DFT results

$\mathrm{Ni_{Pt}}$ in Pt1 Rh1 (R$\bar{3}$m) (doped with 12.5% nickel) was studied in DFT (PBEsol), where its density of states within about 0.4 eV of the Fermi level equals 1.546 states/eV per atom and its spin polarisation near the Fermi level equals -3.34 %. Within r2SCAN+D3(BJ)-ATM+SOC, Cd substituting for Ga (site 2 of 2) in BaGa2 (P4/nmm) (1 in 16) is found to have a density of states within about 0.4 eV of the Fermi level of 0.311 states/eV per atom. Within DFT (PBEsol), $\mathrm{B_{Si}}$ (site 1 of 3) in C1 Si3 (Imm2) (doped with 3.33% boron) is found to have a density of states within about 0.4 eV of the Fermi level of 0.137 states/eV per atom. Within DFT (PBEsol), $\mathrm{Sn_{Zn}}^{×}$ in Li2 Pd4 Sn1 Zn1 (R$\bar{3}$m) (32-atom host supercell) is found to have a density of states within about 0.4 eV of the Fermi level of 0.389 states/eV per atom. Sb substituting for Se (site 1 of 6) in Pt2SSe3 (P3m1) (1 in 18) was studied in GFN1-xTB (tight binding) (remark: doubtful: the average over energy may be far from the value at the Fermi level itself, and can even change the other way), where its density of states within about 0.4 eV of the Fermi level equals 0.325 states/eV per atom. $\mathrm{P_{C}}$ in C1 N1 Ta1 Ti1 (R3m) (1 of 7 replaced) was studied in DFT (PBEsol), where its density of states within about 0.4 eV of the Fermi level equals 0.363 states/eV per atom. Within DFT (PBE), Pd3 Pt2 Sr1 (Cmmm) is found to have a density of states within about 0.4 eV of the Fermi level of 0.800 states/eV per atom and an energy of mixing from SrPt5 and SrPd5 in the P6/mmm structure of -32.76 meV/atom. Pt2 S1 Se2 Te1 (P3m1) was studied in r2SCAN+rVV10, where its density of states within about 0.4 eV of the Fermi level equals 0.239 states/eV per atom. Within r2SCAN meta-GGA, Hf1 N3 Ti2 (P$\bar{3}$m1) is found to have a density of states within about 0.4 eV of the Fermi level of 0.350 states/eV per atom. Within PBE+D3(BJ)+SOC, Ag1 Al1 (P4/mmm) is found to have a density of states within about 0.4 eV of the Fermi level of 0.362 states/eV per atom. Within DFT (PBEsol), $\mathrm{Nb_{i}}^{×}$ in bcc Nb (32-atom host supercell) is found to have a density of states within about 0.4 eV of the Fermi level of 1.075 states/eV per atom. Within SCAN, Bi3 Sr4 (I$\bar{4}$3d) (remark: doubtful) is found to have a density of states within about 0.4 eV of the Fermi level of 0.512 states/eV per atom. $\mathrm{Cl_{Se}}$ (site 2 of 7) in Pt3 S1 Se7 Ti1 (Pm) (1 of 14 replaced) was studied in r2SCAN+D3(BJ) (remark: doubtful), where its density of states within about 0.4 eV of the Fermi level equals 0.222 states/eV per atom. Si3 Ti3 V1 W1 (P6$_3$22) was studied in optB88-vdW (remark: doubtful: the average over energy may be far from the value at the Fermi level itself, and can even change the other way), where its density of states within about 0.4 eV of the Fermi level equals 0.711 states/eV per atom. Within r2SCAN meta-GGA, a neutral N vacancy (next to 3 Nb and 3 Ta) in ZrTa2Nb3N6 (Cm) (36-atom cell) is found to have a density of states within about 0.4 eV of the Fermi level of 0.296 states/eV per atom. Within DFT (PBE), Al5 As6 In1 (P$\bar{3}$m1) is found to have a density of states within about 0.4 eV of the Fermi level of 0.313 states/eV per atom.